Task: estimate the HSE06-D3(BJ)//r2SCAN+rVV10 result for the reaction Co(py)* + pyridine(g) → Co(py)2* (py = pyridine) at a top Co atom (originally bonded to 5 Cl) on CoCl2(10-14) (1.49 nm² cell) (remark: not checked against measurements).
Answer: reaction energy of ligand uptake -0.41 eV

Task: estimate the RPBE//r2SCAN+rVV10 result for the reaction Sn(CH3)2* + F* + Al(CH3)3(g) → Sn(CH3)3* + AlF(CH3)2(g) at a top Sn atom (originally bonded to 6 F) on (001) SnF₄ (cell area 1.65 nm²) (remark: not checked against measurements; a state may be metastable).
Answer: reaction energy of ligand uptake -2.09 eV

Task: estimate the rev-vdW-DF2//r2SCAN+rVV10 result for the reaction Al(hfac)2* + F* + Hhfac(g) → Al(hfac)3* + HF(g) at a top Al atom (originally bonded to 5 F) on (11-20)-oriented α-AlF₃ (cell area 1.39 nm²) (remark: not checked against measurements; a state may be metastable).
Answer: reaction energy of ligand uptake 1.36 eV

Q: What does r2SCAN+rVV10 give for the reaction Ga(OCH3)* + F* + Si(CH3)3(OCH3)(g) → Ga(OCH3)2* + SiF(CH3)3(g) at a top Ga atom (originally bonded to 3 F and 2 O) on fluorinated beta-Ga₂O₃(010), 11.6 F/nm² (cell area 1.37 nm²) (remark: not checked against measurements; the surface is metastable, as it has a lower form)?
A: The reaction energy of ligand uptake is -0.62 eV.

Q: What does HSE06-D3(BJ)//r2SCAN+rVV10 give for the reaction Zr* + F* + Zn(C2H5)2(g) → Zr(C2H5)* + ZnF(C2H5)(g) at the added Zr atom (originally bonded to 6 F) on β-ZrF4(100) with one added ZrF4 unit (1.54 nm² cell) (remark: not checked against measurements)?
A: The reaction energy of ligand uptake is 0.73 eV.

Q: What does rev-vdW-DF2//r2SCAN+rVV10 give for the reaction Ga(OCH3)* + F* + CH3OH(g) → Ga(OCH3)2* + HF(g) at a top Ga atom (originally bonded to 5 F) on GaF₃(01-12) slab at its fivefold-coordinated site (cell area 2.01 nm²) (remark: not checked against measurements; a state may be metastable)?
A: The reaction energy of ligand uptake is 0.24 eV.

Task: estimate the rev-vdW-DF2//r2SCAN+rVV10 result for the reaction Pd(CO)* + CO(g) → Pd(CO)2* at a top Pd atom (originally bonded to 4 Cl) on (110)-oriented α-PdCl₂ (cell area 1.55 nm²) (remark: not checked against measurements; a state may be metastable).
Answer: reaction energy of ligand uptake -0.59 eV

Task: estimate the rev-vdW-DF2//r2SCAN+rVV10 result for the reaction Mg* + F* + Sn(acac)2(g) → Mg(acac)* + SnF(acac)(g) at a top Mg atom (originally bonded to 5 F) on (110) MgF₂ (cell area 1.58 nm²) (remark: not checked against measurements).
Answer: reaction energy of ligand uptake -0.48 eV

Q: What does HSE06-D3(BJ)//r2SCAN+rVV10 give for the reaction HfH* + F* + SiH4(g) → HfH2* + SiH3F(g) at a top Hf atom (originally bonded to 5 F and 1 O) on amorphous HfO2 with 6.7 F per nm² (1.19 nm² cell) (remark: not checked against measurements; one patch of a glass that a learned potential made; the surface is metastable, as it has a lower form)?
A: The reaction energy of ligand uptake is 0.84 eV.

Task: estimate the RPBE//r2SCAN+rVV10 result for the reaction AlBr2* + F* + SiBr4(g) → AlBr3* + SiFBr3(g) at a top Al atom (originally bonded to 2 O and 2 F) on amorphous Al2O3 with 7.2 F per nm² (1.11 nm² cell) (remark: not checked against measurements; a state may be metastable; one patch of a glass that a learned potential made; the surface is metastable, as it has a lower form).
Answer: reaction energy of ligand uptake 0.87 eV

Q: What does HSE06-D3(BJ)//r2SCAN+rVV10 give for the reaction Hf(acac)* + F* + Sn(acac)2(g) → Hf(acac)2* + SnF(acac)(g) at a top Hf atom (originally bonded to 6 F) on (100) HfF₄ (cell area 1.52 nm²) (remark: not checked against measurements; a state may be metastable)?
A: The reaction energy of ligand uptake is -0.36 eV.

Q: What does ωB97M-V//r2SCAN+rVV10 give for the reaction Zn* + CF3COOH(g) → Zn(CF3COO)* + H* (on O) at a top Zn atom (originally bonded to 3 O) on clean wurtzite ZnO(10-10) surface (cell area 1.34 nm²) (remark: not checked against measurements)?
A: The reaction energy of ligand uptake is -2.56 eV.

Task: estimate the HSE06-D3(BJ)//r2SCAN+rVV10 result for the reaction Mn* + Cl* + Hhfac(g) → Mn(hfac)* + HCl(g) at a top Mn atom (originally bonded to 5 Cl) on (10-14) MnCl₂ (cell area 1.58 nm²) (remark: not checked against measurements).
Answer: reaction energy of ligand uptake 0.44 eV

Task: estimate the HSE06-D3(BJ)//r2SCAN+rVV10 result for the reaction Hf* + PEt3(g) → Hf(PEt3)* at a top Hf atom (originally bonded to 6 F) on HfF4(100) (1.52 nm² cell) (remark: not checked against measurements).
Answer: reaction energy of ligand uptake -2.02 eV

Q: What does RPBE//r2SCAN+rVV10 give for the reaction Ni(dmae)* + Cl* + Hdmae(g) → Ni(dmae)2* + HCl(g) (dmae = 2-dimethylaminoethoxide) at a top Ni atom (originally bonded to 5 Cl) on (10-14) NiCl₂ (cell area 1.44 nm²) (remark: not checked against measurements)?
A: The reaction energy of ligand uptake is 0.75 eV.

Task: estimate the HSE06-D3(BJ)//r2SCAN+rVV10 result for the reaction Al* + TMEDA(g) → Al(TMEDA)* (TMEDA = tetramethylethylenediamine) at a top Al atom (originally bonded to 4 F and 2 O) on amorphous AlOF (in a rebuilt form of the surface, 1.39 nm² cell) (remark: not checked against measurements; a state may be metastable; one site of one small amorphous model).
Answer: reaction energy of ligand uptake -1.48 eV

Task: estimate the ωB97M-V//r2SCAN+rVV10 result for the reaction YCl3* + NH3(g) → YCl3(NH3)* at a top Y atom (originally bonded to 5 O) on Y₂O₃ (bixbyite), (111) surface, no adsorbates (cell area 1.94 nm²) (remark: not checked against measurements; a state may be metastable).
Answer: reaction energy of ligand uptake 0.03 eV

Q: What does ωB97M-V//r2SCAN+rVV10 give for the reaction Sc* + F* + H(Me2amd)(g) → Sc(Me2amd)* + HF(g) (Me2amd = N,N'-dimethylacetamidinate) at a top Sc atom (originally bonded to 5 F) on ScF₃(100) slab at its fivefold-coordinated site (cell area 1.62 nm²) (remark: not checked against measurements)?
A: The reaction energy of ligand uptake is -0.25 eV.

Task: estimate the r2SCAN+rVV10 result for the reaction LaCl2* + F* + SiCl4(g) → LaCl3* + SiFCl3(g) at a top La atom (originally bonded to 9 F) on (0001) LaF₃ (cell area 1.33 nm²) (remark: not checked against measurements).
Answer: reaction energy of ligand uptake -0.66 eV

Task: estimate the RPBE//r2SCAN+rVV10 result for the reaction In(tfac)* + Htfac(g) → In(tfac)2* + H* (on O) (tfac = trifluoroacetylacetonate) at a top In atom (originally bonded to 5 O) on In₂O₃ (bixbyite), (111) surface, no adsorbates (cell area 1.78 nm²) (remark: not checked against measurements; a state may be metastable).
Answer: reaction energy of ligand uptake 0.14 eV

Task: estimate the RPBE//r2SCAN+rVV10 result for the reaction Co* + CO(g) → Co(CO)* at the added Co atom (originally bonded to 3 Co) on Co(0001) with one atom added on the surface (cell area 1.31 nm²) (remark: not checked against measurements; a state may be metastable).
Answer: reaction energy of ligand uptake -1.16 eV

Task: estimate the RPBE//r2SCAN+rVV10 result for the reaction Zr(acac)2* + F* + Hacac(g) → Zr(acac)3* + HF(g) at a top Zr atom (originally bonded to already come out onto the surface, 6.4 Å from its site, and has 6 F) on fluorinated monoclinic ZrO2(-111), with 18.0 F per nm² (in a rebuilt form of the surface, 1.33 nm² cell) (remark: not checked against measurements; crowded by its periodic images; includes a rearrangement of the surface; the surface has many rebuilt forms, and lower ones may exist; the surface is metastable, as it has a lower form).
Answer: reaction energy of ligand uptake 1.83 eV

Task: estimate the HSE06-D3(BJ)//r2SCAN+rVV10 result for the reaction SnH* + F* + H2(g) → SnH2* + HF(g) at a top Sn atom (originally bonded to 5 O and 1 F) on fluorinated rutile SnO₂(110) (9.3 F/nm²) (cell area 1.29 nm²) (remark: not checked against measurements; a state may be metastable; sensitive to the slab's thickness).
Answer: reaction energy of ligand uptake 2.25 eV

Task: estimate the rev-vdW-DF2//r2SCAN+rVV10 result for the reaction InH* + F* + SiH4(g) → InH2* + SiH3F(g) at a top In atom (originally bonded to 6 F) on (01-12) InF₃ (cell area 1.17 nm²) (remark: not checked against measurements; a state may be metastable).
Answer: reaction energy of ligand uptake -0.41 eV